Calculated properties

SCAN0 gives scandium sesquitelluride [Fddd] (under +2.4% shear between [100] and [001]) a calculated minimum direct band gap of 1.505 eV.
DD-RSH-CAM predicts that C9H8ClNO3 [P-1] (at 1.5 GPa) has a calculated minimum direct band gap of 6.086 eV.
HSE06 predicts that Mg2Hg3Zn2Te7 [R3m] (-2.25% biaxial strain in the (10-10) plane, other dimensions held) has a calculated minimum direct band gap of 1.028 eV.
GW (G₀W₀@PBE) predicts that C$_7$H$_3$F$_2$N [P2$_1$/m] (at 2 gigapascals) has a calculated minimum direct band gap of 5.614 eV.